Simulation summary

- LaScAu (space group Pnma): DFT-r2SCAN mass density 8.09 g/cm3, E_compound − E_competing phases 24 meV per atom, cohesion energy 4.44 eV/atom, electronic density of states at the Fermi level N(EF) 1.16 per eV per atom
- Zn2GaSe3Cl (space group P1): DFT (LDA) magnetic moment 0.00 μB per atom
- MgCuGe (space group P4/nmm), (001) face: RPBE RPBE ΔE_ads(*H) 0.14 eV, CH3 adsorption energy (RPBE) 1.11 eV, energy of adsorption of H minus that of CH3 using the Hammer–Hansen–Nørskov revised PBE (RPBE) functional -0.97 eV
- PrCoSb2 (space group P4/nmm): DFT-r2SCAN cell volume per atom 24.1 Å³/atom
- SrSnS3 (space group Pnma): DFT-HSE06 calculated E_gap 1.60 eV
- (111) C face of zinc-blende SiC strained by −2.3% with CN, NC and phosphorus each occupying a third of the surface sites: DFT-PBEsol (remark: counted from the hydrogen-terminated face) change in surface stress (Δf) -4.82 N/m
- ZrNi2P2 (space group I4/mmm): DFT-r2SCAN formation energy -0.91 eV/atom
- YRu2P2 (space group I4/mmm), (001) face: RPBE RPBE ΔE_ads(*H) -0.35 eV, CH3 adsorption energy (RPBE) 0.48 eV, energy of adsorption of H minus that of CH3 using the Hammer–Hansen–Nørskov revised PBE (RPBE) functional -0.83 eV
- BaSrAgSi (space group Pmmn): DFT-PBE formation energy -0.29 eV/atom
- KSr5TaO8 (space group Immm): DFT-r2SCAN calculated minimum direct energy gap 3.41 eV
- Mg/O co-doped GaAs (Mg: 10^16.6 cm⁻³, O: 10^17.2 cm⁻³, growth temperature: 875 °C, anion share: 0.5): VASP (PBEsol) log10 of the hole concentration in cm⁻³ 16.50, log10 of the number of compensating elementary charges per cm³ 16.3, supersaturation Δμ 0.815 eV
- Th3PoO8 (space group Pm-3m): DFT-r2SCAN formation energy -3.38 eV/atom
- Fe2TiGa (space group Fm-3m): DFT-r2SCAN mass density 7.19 g/cm3, E_compound − E_competing phases 103 meV per atom, cohesion energy 4.40 eV/atom, electronic density of states at the Fermi level N(EF) 1.41 per eV per atom
- Ba8Ge8H3 (space group Cmm2): r2SCAN+rVV10 mass density 5.30 g/cm3, E_compound − E_competing phases 24 meV per atom, cohesion energy 3.70 eV/atom, electronic density of states at the Fermi level N(EF) 0.26 per eV per atom
- SmTcIrP2 (space group P4/nmm): DFT (LDA) cell volume per atom 15.9 Å³/atom
- GeO (space group Pca21): DFT-HSE06 calculated E_gap 2.87 eV